[mTASK] orthorhombic SiI₃At (Pmn2₁, #31): electron band mass = 2.32 mₑ
[mBJ] orthorhombic Cd₂ZnSSe₂ (Cmc2₁, #36), +2.4% uniaxial strain along [100]: electron band mass = 0.20 mₑ
[r2SCAN+D3(BJ)] orthorhombic CO (Pnma, #62), at 0.5 GPa: electron band mass = 1.24 mₑ
[HSE06] zinc-blende SiGe (F-43m), -1% uniaxial strain along [001]: electron band mass = 0.26 mₑ
[LAK] CaTaNO2 (I4/mcm): electron band mass = 0.39 mₑ
[r2SCAN+rVV10] rhombohedral H₄PbNCl₃ (R3, #146): electron band mass = 0.52 mₑ
[HLE17] Sn4Se3Te (Pm): electron band mass = 0.25 mₑ
[rMGGAC] C2H6Zn (P21/c), at 1 GPa: electron band mass = 1.01 mₑ
[EV93] SrCaTiO4 (Cmcm) (remark: doubtful): electron band mass = 0.66 mₑ
[LDA] orthorhombic AsNO (I2₁2₁2₁, #24), on the lattice of PNO: electron band mass = 0.38 mₑ
[HSE06+D3] triclinic C₆Al₂Cl₁₀N₂S₄ (P-1, #2), at 0.5 GPa: electron band mass = 2.45 mₑ
[LMBJ] rhombohedral BiGaCl₆ (R-3, #148): electron band mass = 0.83 mₑ
[LDA] rhombohedral VS₂H (R3m, #160), +3% uniaxial strain along [1-100], other dimensions held (remark: doubtful): electron band mass = 1.41 mₑ
[rSCAN] monoclinic MgAgScSe₃ (Cm, #8): electron band mass = 1.48 mₑ
[LDA] monoclinic In₂AlTeSe₂ (Cm, #8), -3% biaxial strain in the (001) plane: electron band mass = 0.15 mₑ
[vdW-DF-cx] tetragonal Mg₂AgAlTe₄ (I-42m, #121), -1.5% biaxial strain in the (100) plane, other dimensions held: electron band mass = 0.16 mₑ